Simulation summary

SiGeO4 (P-421m) by r2SCAN -> hole mass (harmonic mean over directions) 1.286 m_e
hexagonal BN by r2SCAN (remark: doubtful) -> hole mass (harmonic mean over directions) 1.051 m_e
Ga2AlAs3 (P3m1, trigonal), -2.25% biaxial strain in the (0001) plane, other dimensions held by PBEsol -> hole mass (harmonic mean over directions) 0.145 m_e, energy relative to the unstrained cell 13.96 meV/atom, mean in-plane stress, positive in tension -4.447 GPa
MgSnN2 (P3m1, trigonal), on the lattice of MgGeN2 by PBE (remark: doubtful: the gap is so narrow that the bands may be inverted) -> hole mass (harmonic mean over directions) 0.267 m_e
ScBi2GaO6 (R3, rhombohedral) by PBE (remark: doubtful) -> hole mass (harmonic mean over directions) 1.743 m_e
Ca2TiMnO6 (Fm-3m, cubic), on the lattice of Sr2TiMnO6 by PBEsol -> hole mass (harmonic mean over directions) 2.728 m_e, largest spin moment on one atom 2.329 μB
ordered PbZr0.5Ti0.5O3 (P4/mmm, tetragonal) by WC (remark: doubtful) -> hole mass (harmonic mean over directions) 0.448 m_e
Li2HOI (Pnma, orthorhombic) by PBE (remark: doubtful) -> hole mass (harmonic mean over directions) 2.235 m_e
Ta3VO10 (Pm, monoclinic), on the lattice of Ta3NbO10 by TPSS (remark: doubtful) -> hole mass (harmonic mean over directions) 2.506 m_e
Cu2ScAlO4 (C2/m), +1% uniaxial strain along [010], other dimensions held by r2SCAN (remark: doubtful) -> hole mass (harmonic mean over directions) 4.871 m_e
CsKAgScCl6 (F-43m) by PBE -> hole mass (harmonic mean over directions) 0.926 m_e
ordered LiTa0.5Nb0.5O3 (R3, rhombohedral), +0.8% biaxial strain in the (0001) plane by LAK -> hole mass (harmonic mean over directions) 2.099 m_e, energy relative to the unstrained cell 0.573 meV/atom, mean in-plane stress, positive in tension 1.793 GPa
SnHfSi2O8 (Imm2, orthorhombic), +1.6% biaxial strain in the (001) plane by r2SCAN -> hole mass (harmonic mean over directions) 1.712 m_e, energy relative to the unstrained cell 5.403 meV/atom, mean in-plane stress, positive in tension 5.608 GPa
CsScCl4 (P42/nmc, tetragonal), -1% biaxial strain in the (001) plane by PBEsol -> hole mass (harmonic mean over directions) 1.960 m_e
Sn2GeMgO4, sheet by PBE -> hole mass (harmonic mean over directions) 4.476 m_e
MgZn2O3 (Cmc21, orthorhombic), +3% shear strain between [010] and [100] by LDA+U -> hole mass (harmonic mean over directions) 0.910 m_e
Ga2Al2AsSb3 (R3m), -1.5% uniaxial strain along [0001] by PBEsol -> hole mass (harmonic mean over directions) 0.102 m_e, energy relative to the unstrained cell 1.926 meV/atom, uniaxial stress, positive in tension -1.507 GPa
ordered SnS1.5Se0.5 (P3m1, trigonal) by LDA -> hole mass (harmonic mean over directions) 0.540 m_e
ordered AlTe0.25Se0.375S0.375 (Cm, monoclinic) by rev-vdW-DF2 -> hole mass (harmonic mean over directions) 0.646 m_e
CaGe3Se2S2 (P4/mmm, tetragonal), on the lattice of CaSn3Se2S2 by PBEsol (remark: doubtful: the gap is so narrow that the bands may be inverted) -> hole mass (harmonic mean over directions) 0.090 m_e
HfZnO3 (R32, rhombohedral), +2.25% uniaxial strain along [0001] by PBE+U -> hole mass (harmonic mean over directions) 1.984 m_e
Ag2PbO2 (C2/c, monoclinic), -3% uniaxial strain along [100], other dimensions held by PBE (remark: doubtful) -> hole mass (harmonic mean over directions) 0.933 m_e
delafossite CuGaO2 by WC (remark: doubtful) -> hole mass (harmonic mean over directions) 1.039 m_e
ZrCl4 (P2/c, monoclinic), at 8 GPa by LDA (remark: doubtful) -> hole mass (harmonic mean over directions) 1.304 m_e
InAu7O4 (C2/m, monoclinic), +2% biaxial strain in the (100) plane by PBE (remark: doubtful) -> hole mass (harmonic mean over directions) 1.804 m_e
PbGe3S4 (Pm, monoclinic), on the lattice of PbGe3Se4 by r2SCAN+rVV10 -> hole mass (harmonic mean over directions) 1.615 m_e
ScTaO4 (I-4m2, tetragonal), +3% uniaxial strain along [100], other dimensions held by PBEsol -> hole mass (harmonic mean over directions) 2.016 m_e, energy relative to the unstrained cell 13.05 meV/atom, uniaxial stress, positive in tension 10.57 GPa
In2GeSiO7 (Cm, monoclinic), -1.5% biaxial strain in the (001) plane by LDA -> hole mass (harmonic mean over directions) 2.093 m_e
ordered CuGa0.5Al0.5O2 (P-3m1, trigonal) by WC (remark: doubtful) -> hole mass (harmonic mean over directions) 4.112 m_e
Bi3SbTe6, freestanding sheet by PBEsol -> hole mass (harmonic mean over directions) 0.442 m_e
HgZrCO (P3m1, trigonal) by optB88-vdW (remark: doubtful: the gap is so narrow that the bands may be inverted) -> hole mass (harmonic mean over directions) 1.369 m_e
BaSr2Zr3O9 (P4/mmm) by PBEsol (remark: doubtful) -> hole mass (harmonic mean over directions) 1.462 m_e